We ran hybrid DFT (HSE06) on CuBTeSe (Cc) and found that its aggregate shear-wave velocity VS is 2.796 km s⁻¹ and its Debye temperature derived from elastic moduli is 345.1 K.
When Ti4RhAu3 intermetallic (I4/mmm) is calculated with SevenNet-0 (machine-learned potential), the lowest ω_opt(Γ) (< 0 if imaginary) is -39.89 cm⁻¹.
We ran vdW-DF-cx on NbMnRuIr intermetallic (F-43m) and found that its magnetic moment is 1.19 μB/atom.
We ran DFT (r2SCAN) on yttrium indium gallium nitride (YIn2GaN4) (P3m1) and found that its lowest ω_opt(Γ) (< 0 if imaginary) is 58.46 cm⁻¹, its lattice thermal conductivity (κxx + κyy + κzz)/3 at 300 K is 28.75 W m-1 K-1, its lattice contribution to the thermal conductivity normal to the c axis at 300 K is 34.55 W m-1 K-1, its lattice thermal conductivity parallel to c (300 K) is 17.16 W m-1 K-1 and its mean phonon thermal conductivity κph at 300 K, excluding phonon-isotope scattering is 29.06 W m-1 K-1.
We ran HSE12s on LaPd2Al (R-3m) and found that its volume per atom is 20.9 A^3/atom.
We ran DFT-PBEsol on titanium aluminum germanide (Ti4AlGe) (I422) and found that its lowest ω_opt(Γ) (< 0 if imaginary) is 89.44 cm⁻¹.
When RbAu2PSe4 (I222) (at 1.5 GPa) is calculated with HISS (remark: without LO-TO splitting), the highest optical phonon frequency at Γ is 467 cm⁻¹.
When radium calcium oxide (Ra3CaO4) (Cmmm) is calculated with hybrid DFT (HSE06), the formation energy is -2.40 eV/atom.
We ran DFT (LDA) on tantalum titanium molybdenum phosphide (Ta2TiMoP4) (P3m1) and found that its formation energy is -1.00 eV/atom.
When tantalum tungsten nitride (Ta3W3N4) (P4mm) is calculated with DFT-PBEsol, the elastic stiffness coefficient c33 is 578.7 GPa, the elastic stiffness coefficient c44 is 153.8 GPa, the ν_VRH is 0.271, the speed of sound (longitudinal, polycrystalline) is 6.038 km s⁻¹, the aggregate shear-wave velocity VS is 3.383 km s⁻¹ and the Debye temperature derived from elastic moduli is 497.1 K.
We ran PET-OMAD-S (machine-learned potential) on HgSnZn2Te4 (I-4) (remark: without LO-TO splitting) and found that its highest optical phonon frequency at Γ is 179 cm⁻¹.
We ran PET-OMat-S (machine-learned potential) on B5N3PAs (Imm2) and found that its compression modulus is 230 GPa.
We ran DFT (LDA) on titanium tungsten carbide (Ti2W2C3) (Imm2) and found that its electronic DOS in a window of about ±0.2 eV centered on the Fermi energy is 0.426 states/eV per atom.
When LaZrCu2Sb2 (P-3m1) (on the lattice of LaZrPd2Sb2) is calculated with DFT-PBEsol, the electronic DOS in a window of about ±0.2 eV centered on the Fermi energy is 0.502 states/eV per atom, the unscreened plasma energy averaged over polarisation directions is 3.365 eV, the intraband plasma frequency ωp (E ∥ ab) is 3.012 eV, the Drude plasma energy ħω_p along the c axis is 3.979 eV, the mean ρ0 × λ over crystal directions is 20.89 10⁻¹⁶ Ω m² and the (ρλ)_ab is 28.76 10⁻¹⁶ Ω m².
When titanium vanadium carbide (Ti2VC3) (Immm) is calculated with rMS-RPBEl, the electronic DOS in a window of about ±0.2 eV centered on the Fermi energy is 0.325 states/eV per atom.
We ran r2SCAN0+SOC on CaPtWO6 (P312) and found that its calculated band gap Eg is 4.32 eV.